crystal  symmetry  method  result
Ta-Al compound TaAl12  Im-3, cubic  r2SCAN  unscreened plasma energy of free electrons 3.69 eV; lowest plasmon 16.44 eV; plasmonic quality −ε1/ε2 at 633 nm 0.47; sunlight absorbed by an opaque piece 27 %; daylight through a 10 nm film 10 %; mean interband ε2 from 800 to 2500 nm 82
W-Mn-Ru-Ga compound WMnRuGa  F-43m, cubic  r2SCAN  unscreened plasma energy of free electrons 2.40 eV; lowest plasmon 22.94 eV; sunlight absorbed by an opaque piece 42 %; daylight through a 10 nm film 7 %; mean interband ε2 from 800 to 2500 nm 7.3
NbIrB3 (niobium iridium boride)  Cmcm, orthorhombic  r2SCAN  unscreened plasma energy of free electrons 4.49 eV; least unscreened plasma energy over polarisations 3.25 eV; sunlight absorbed by an opaque piece 42 %; daylight through a 10 nm film 20 %; width of hyperbolic range 0.00 eV; mean interband ε2 from 800 to 2500 nm 38
YV2B6 (yttrium vanadium boride)  P6/mmm, hexagonal  r2SCAN  unscreened plasma energy of free electrons 3.45 eV; least unscreened plasma energy over polarisations 3.32 eV; lowest plasmon 8.65 eV; sunlight absorbed by an opaque piece 49 %; daylight through a 10 nm film 24 %; width of hyperbolic range 0.00 eV
Y-Cu-Al compound Y5CuAl4  P4/mmm, tetragonal  r2SCAN  unscreened plasma energy of free electrons 3.00 eV; least unscreened plasma energy over polarisations 2.28 eV; lowest plasmon 13.33 eV; sunlight absorbed by an opaque piece 43 %; daylight through a 10 nm film 19 %; width of hyperbolic range 0.00 eV
fluorite-type CuAl2  Fm-3m  r2SCAN  unscreened plasma energy of free electrons 8.18 eV; lowest plasmon 1.93 eV; width of clear window above plasmon 0.00 eV; sunlight absorbed by an opaque piece 29 %; daylight through a 10 nm film 45 %; mean interband ε2 from 800 to 2500 nm 8.4
Sr-Cu-Sn compound SrCu2Sn2  I4/mmm, tetragonal  r2SCAN  unscreened plasma energy of free electrons 5.65 eV; least unscreened plasma energy over polarisations 5.26 eV; lowest plasmon 12.43 eV; sunlight absorbed by an opaque piece 44 %; daylight through a 10 nm film 31 %; width of hyperbolic range 0.00 eV
La-Cu-In compound La8Cu2In  C2/m, monoclinic  r2SCAN  unscreened plasma energy of free electrons 2.47 eV; least unscreened plasma energy over polarisations 2.04 eV; lowest plasmon 10.57 eV; plasmonic quality −ε1/ε2 at 633 nm 0.47; sunlight absorbed by an opaque piece 33 %; daylight through a 10 nm film 22 %
Mg-Pt-Bi compound Mg4PtBi  C2/c, monoclinic  r2SCAN  unscreened plasma energy of free electrons 3.46 eV; least unscreened plasma energy over polarisations 2.96 eV; lowest plasmon 11.46 eV; plasmonic quality −ε1/ε2 at 633 nm 0.15; sunlight absorbed by an opaque piece 40 %; daylight through a 10 nm film 22 %
Ca-In-Ga compound Ca2In8Ga  P4/mmm, tetragonal  r2SCAN  unscreened plasma energy of free electrons 5.57 eV; least unscreened plasma energy over polarisations 5.03 eV; lowest plasmon 11.41 eV; plasmonic quality −ε1/ε2 at 633 nm 1.2; sunlight absorbed by an opaque piece 20 %; daylight through a 10 nm film 19 %
CaYIn2Te4 (calcium yttrium indium telluride)  P2/m, monoclinic  r2SCAN+rVV10  unscreened plasma energy of free electrons 1.74 eV; least unscreened plasma energy over polarisations 1.36 eV; lowest plasmon 14.19 eV; sunlight absorbed by an opaque piece 67 %; daylight through a 10 nm film 44 %; width of hyperbolic range 0.00 eV
Hf-Nb-Ir compound Hf4NbIr3  I4/mmm, tetragonal  r2SCAN  unscreened plasma energy of free electrons 3.23 eV; least unscreened plasma energy over polarisations 2.65 eV; lowest plasmon 15.56 eV; sunlight absorbed by an opaque piece 40 %; daylight through a 10 nm film 16 %; width of hyperbolic range 0.00 eV
Cu2AlS3 (copper aluminum sulfide)  Cc, monoclinic  r2SCAN  unscreened plasma energy of free electrons 2.50 eV; least unscreened plasma energy over polarisations 2.12 eV; lowest plasmon 1.67 eV; width of clear window above plasmon 0.00 eV; sunlight absorbed by an opaque piece 70 %; daylight through a 10 nm film 89 %
Ca-Mg compound CaMg3  Fm-3m, cubic  r2SCAN  unscreened plasma energy of free electrons 5.05 eV; lowest plasmon 10.35 eV; plasmonic quality −ε1/ε2 at 633 nm 0.93; sunlight absorbed by an opaque piece 27 %; daylight through a 10 nm film 26 %; mean interband ε2 from 800 to 2500 nm 39
CaNi2Sb2 (calcium nickel antimonide)  C2/m, monoclinic  r2SCAN  unscreened plasma energy of free electrons 4.55 eV; least unscreened plasma energy over polarisations 4.22 eV; lowest plasmon 14.97 eV; plasmonic quality −ε1/ε2 at 633 nm 0.22; sunlight absorbed by an opaque piece 48 %; daylight through a 10 nm film 42 %
Ta-Pt-Zn compound Ta2Pt9Zn  P4/mmm, tetragonal  r2SCAN  unscreened plasma energy of free electrons 2.02 eV; sunlight absorbed by an opaque piece 41 %; daylight through a 10 nm film 12 %; width of hyperbolic range 0.00 eV; mean interband ε2 from 800 to 2500 nm 30